At the r²SCAN level, Mg₂Tl (P6̄2m, #189) shows a volume of 23 A^3/atom.

According to HSEsol, a titanium substitutional on zirconium in ZrRh₃B (Pm3̄m, #221) (doped with 12.5% titanium) has a calculated E_LUMO − E_HOMO of 0.000 eV.

At the SOGGA level, a neutral Li-on-Ge antisite in Li2CoGeS4 (Pc) (32-atom cell, from the pure elements) (remark: doubtful: it includes the strain energy of another functional's geometry) shows an energy of formation of 1.4 eV.

According to GGA-PBEsol, NaAgZnCdIn2S6 (Pm) has a mean separation ⟨d⟩ between cadmium and its 4 closest neighbors of 2.519 Å and a mean separation ⟨d⟩ between zinc and its 4 closest neighbors of 2.348 Å.